## C2H4 adsorbed on the Ru(0001) surface
optB88-vdW//rev-vdW-DF2 results
remark: the same calculation in rev-vdW-DF2 missed its lab check on binding energies
harmonic free energy of adsorption at 10 Pa (200 °C): -0.09 eV
harmonic free energy of adsorption at 10 Pa (300 °C): 0.17 eV
harmonic free energy of adsorption at 10 Pa (400 °C): 0.42 eV

## ring-closed C(CHCH3)CHCHCHCH adsorbed on the silicon-terminated (111) face of CoSi2
rev-vdW-DF2 results
remark: this method missed its lab check on binding energies
harmonic free energy of adsorption at 10 Pa (200 °C): -0.22 eV
harmonic free energy of adsorption at 10 Pa (300 °C): 0.07 eV
harmonic free energy of adsorption at 10 Pa (400 °C): 0.37 eV

## H2O adsorbed on Si-terminated Mo5Si3(110)
r2SCAN+rVV10//rev-vdW-DF2 results
remark: the same calculation in rev-vdW-DF2 missed its lab check on binding energies
harmonic free energy of adsorption at 10 Pa (200 °C): 0.55 eV
harmonic free energy of adsorption at 10 Pa (300 °C): 0.76 eV
harmonic free energy of adsorption at 10 Pa (400 °C): 0.97 eV

## SiI(CH3)3 adsorbed on the Mo(110) surface
r2SCAN+rVV10//rev-vdW-DF2 results
remark: the same calculation in rev-vdW-DF2 missed its lab check on binding energies
harmonic free energy of adsorption at 10 Pa (200 °C): -0.04 eV
harmonic free energy of adsorption at 10 Pa (300 °C): 0.21 eV
harmonic free energy of adsorption at 10 Pa (400 °C): 0.45 eV

## CH2NH/RhSi(011) (MnP-type, Si-terminated, axes b < a < c)
rev-vdW-DF2 results
remark: this method missed its lab check on binding energies
harmonic free energy of adsorption at 10 Pa (200 °C): -0.13 eV
harmonic free energy of adsorption at 10 Pa (300 °C): 0.14 eV
harmonic free energy of adsorption at 10 Pa (400 °C): 0.41 eV

## atomic I adsorbed on Al-terminated Al3Ti(110)
r2SCAN+rVV10//rev-vdW-DF2 results
remark: the same calculation in rev-vdW-DF2 missed its lab check on binding energies
harmonic free energy of adsorption at 10 Pa (200 °C): -1.77 eV
harmonic free energy of adsorption at 10 Pa (300 °C): -1.56 eV
harmonic free energy of adsorption at 10 Pa (400 °C): -1.36 eV

## AlI3 adsorbed on Al/Rh-terminated RhAl(110)
RPBE//rev-vdW-DF2 results
remark: the same calculation in rev-vdW-DF2 missed its lab check on binding energies; some starts fell apart, so it may be short-lived
harmonic free energy of adsorption at 10 Pa (200 °C): -0.25 eV
harmonic free energy of adsorption at 10 Pa (300 °C): 0.02 eV
harmonic free energy of adsorption at 10 Pa (400 °C): 0.28 eV

## H2 adsorbed on the Co/Si termination of CoSi(100)
rev-vdW-DF2 results
remark: this method missed its lab check on binding energies
harmonic free energy of adsorption at 10 Pa (200 °C): 0.35 eV
harmonic free energy of adsorption at 10 Pa (300 °C): 0.55 eV
harmonic free energy of adsorption at 10 Pa (400 °C): 0.75 eV

## Al(CH3)2Cp adsorbed on Al/Co-terminated CoAl(110)
r2SCAN+rVV10//rev-vdW-DF2 results
remark: the same calculation in rev-vdW-DF2 missed its lab check on binding energies; some starts fell apart, so it may be short-lived; the slab's lower magnetic state isn't used
harmonic free energy of adsorption at 10 Pa (200 °C): -0.88 eV
harmonic free energy of adsorption at 10 Pa (300 °C): -0.55 eV
harmonic free energy of adsorption at 10 Pa (400 °C): -0.21 eV

## adsorbed SiBr4 on the silicon-terminated (210) surface of HfSi (indexed with b < c < a)
rev-vdW-DF2 results
remark: this method missed its lab check on binding energies
harmonic free energy of adsorption at 10 Pa (200 °C): 0.35 eV
harmonic free energy of adsorption at 10 Pa (300 °C): 0.60 eV
harmonic free energy of adsorption at 10 Pa (400 °C): 0.84 eV

## CH3C(O)CHO adsorbed on the Cu(111) surface
r2SCAN+rVV10//rev-vdW-DF2 results
remark: the same calculation in rev-vdW-DF2 missed its lab check on binding energies
harmonic free energy of adsorption at 10 Pa (200 °C): -0.24 eV
harmonic free energy of adsorption at 10 Pa (300 °C): 0.05 eV
harmonic free energy of adsorption at 10 Pa (400 °C): 0.34 eV

## Al(CH3)2Cl/Al3Ta(110) (Al-terminated)
optB88-vdW//rev-vdW-DF2 results
remark: the same calculation in rev-vdW-DF2 missed its lab check on binding energies
harmonic free energy of adsorption at 10 Pa (200 °C): -0.09 eV
harmonic free energy of adsorption at 10 Pa (300 °C): 0.19 eV
harmonic free energy of adsorption at 10 Pa (400 °C): 0.47 eV

## RuF5/RuAl(100) (Al-terminated)
optB88-vdW//rev-vdW-DF2 results
remark: the same calculation in rev-vdW-DF2 missed its lab check on binding energies
harmonic free energy of adsorption at 10 Pa (200 °C): -7.73 eV
harmonic free energy of adsorption at 10 Pa (300 °C): -7.43 eV
harmonic free energy of adsorption at 10 Pa (400 °C): -7.14 eV

## adsorbed acetylacetonato complex Ir(C2H4)2(acac) on Ir(211), acac: acetylacetonate
r2SCAN+rVV10//rev-vdW-DF2 results
remark: the same calculation in rev-vdW-DF2 missed its lab check on binding energies
harmonic free energy of adsorption at 10 Pa (200 °C): -2.39 eV
harmonic free energy of adsorption at 10 Pa (300 °C): -2.06 eV
harmonic free energy of adsorption at 10 Pa (400 °C): -1.73 eV

## SiCl3CH3* on Si-terminated C54-TiSi2(111)
optB88-vdW//rev-vdW-DF2 results
remark: the same calculation in rev-vdW-DF2 missed its lab check on binding energies
harmonic free energy of adsorption at 10 Pa (200 °C): 0.71 eV
harmonic free energy of adsorption at 10 Pa (300 °C): 0.95 eV
harmonic free energy of adsorption at 10 Pa (400 °C): 1.18 eV

## C2H4 adsorbed on the Co(0001) surface
rev-vdW-DF2 results
remark: this method missed its lab check on binding energies
harmonic free energy of adsorption at 10 Pa (200 °C): 0.03 eV
harmonic free energy of adsorption at 10 Pa (300 °C): 0.28 eV
harmonic free energy of adsorption at 10 Pa (400 °C): 0.53 eV

## HCHO adsorbed on Si-terminated NiSi2(111)
r2SCAN+rVV10//rev-vdW-DF2 results
remark: the same calculation in rev-vdW-DF2 missed its lab check on binding energies
harmonic free energy of adsorption at 10 Pa (200 °C): -0.31 eV
harmonic free energy of adsorption at 10 Pa (300 °C): -0.05 eV
harmonic free energy of adsorption at 10 Pa (400 °C): 0.20 eV

## SiClI3 adsorbed on Si-terminated PtSi(011) (axes b < a < c)
rev-vdW-DF2 results
remark: this method missed its lab check on binding energies; a pose with a barely broken bond is lower; some starts fell apart, so it may be short-lived
harmonic free energy of adsorption at 10 Pa (200 °C): 0.65 eV
harmonic free energy of adsorption at 10 Pa (300 °C): 0.92 eV
harmonic free energy of adsorption at 10 Pa (400 °C): 1.18 eV

## O2 on Si-terminated hexagonal MoSi2(10-11)
rev-vdW-DF2 results
remark: this method missed its lab check on binding energies
harmonic free energy of adsorption at 10 Pa (200 °C): -1.65 eV
harmonic free energy of adsorption at 10 Pa (300 °C): -1.40 eV
harmonic free energy of adsorption at 10 Pa (400 °C): -1.16 eV

## TiCl3* on γ-TiAl(110) with Al termination
optB88-vdW//rev-vdW-DF2 results
remark: the same calculation in rev-vdW-DF2 missed its lab check on binding energies
harmonic free energy of adsorption at 10 Pa (200 °C): -1.38 eV
harmonic free energy of adsorption at 10 Pa (300 °C): -1.10 eV
harmonic free energy of adsorption at 10 Pa (400 °C): -0.83 eV

## Rh(C2H4)2(acac) adsorbed on Rh(211), acac: acetylacetonate
rev-vdW-DF2 results
remark: this method missed its lab check on binding energies
harmonic free energy of adsorption at 10 Pa (200 °C): -1.29 eV
harmonic free energy of adsorption at 10 Pa (300 °C): -0.97 eV
harmonic free energy of adsorption at 10 Pa (400 °C): -0.65 eV

## MoO2I/Mo3Si(110) (Si-terminated)
rev-vdW-DF2 results
remark: this method missed its lab check on binding energies
harmonic free energy of adsorption at 10 Pa (200 °C): -3.19 eV
harmonic free energy of adsorption at 10 Pa (300 °C): -2.88 eV
harmonic free energy of adsorption at 10 Pa (400 °C): -2.57 eV

## SiH3I adsorbed on Si-terminated ZrSi2(021) (axes c < a < b)
optB88-vdW//rev-vdW-DF2 results
remark: the same calculation in rev-vdW-DF2 missed its lab check on binding energies
harmonic free energy of adsorption at 10 Pa (200 °C): 0.63 eV
harmonic free energy of adsorption at 10 Pa (300 °C): 0.88 eV
harmonic free energy of adsorption at 10 Pa (400 °C): 1.12 eV

## NO on Si-terminated tetragonal WSi2(112)
r2SCAN+rVV10//rev-vdW-DF2 results
remark: the same calculation in rev-vdW-DF2 missed its lab check on binding energies; the surface itself rearranges
harmonic free energy of adsorption at 10 Pa (200 °C): -1.44 eV
harmonic free energy of adsorption at 10 Pa (300 °C): -1.18 eV
harmonic free energy of adsorption at 10 Pa (400 °C): -0.92 eV

## HI adsorbed on Si-terminated TiSi(210) (axes b < c < a)
r2SCAN+rVV10//rev-vdW-DF2 results
remark: the same calculation in rev-vdW-DF2 missed its lab check on binding energies
harmonic free energy of adsorption at 10 Pa (200 °C): 0.40 eV
harmonic free energy of adsorption at 10 Pa (300 °C): 0.62 eV
harmonic free energy of adsorption at 10 Pa (400 °C): 0.83 eV

## NiO adsorbed on the Ni(111) surface
rev-vdW-DF2 results
remark: this method missed its lab check on binding energies
harmonic free energy of adsorption at 10 Pa (200 °C): -2.83 eV
harmonic free energy of adsorption at 10 Pa (300 °C): -2.58 eV
harmonic free energy of adsorption at 10 Pa (400 °C): -2.32 eV

## HN(CH3)2 adsorbed on the W(110) surface
RPBE//rev-vdW-DF2 results
remark: the same calculation in rev-vdW-DF2 missed its lab check on binding energies
harmonic free energy of adsorption at 10 Pa (200 °C): 0.74 eV
harmonic free energy of adsorption at 10 Pa (300 °C): 0.99 eV
harmonic free energy of adsorption at 10 Pa (400 °C): 1.24 eV

## CH2CCH2 adsorbed on the Al/Ir termination of IrAl(110)
r2SCAN+rVV10//rev-vdW-DF2 results
remark: the same calculation in rev-vdW-DF2 missed its lab check on binding energies
harmonic free energy of adsorption at 10 Pa (200 °C): -0.65 eV
harmonic free energy of adsorption at 10 Pa (300 °C): -0.38 eV
harmonic free energy of adsorption at 10 Pa (400 °C): -0.11 eV

## cyclo[CH2CH2CH2CHCH] ring on the Ru/Si termination of CsCl-type RuSi(110)
rev-vdW-DF2 results
remark: this method missed its lab check on binding energies
harmonic free energy of adsorption at 10 Pa (200 °C): 0.28 eV
harmonic free energy of adsorption at 10 Pa (300 °C): 0.56 eV
harmonic free energy of adsorption at 10 Pa (400 °C): 0.83 eV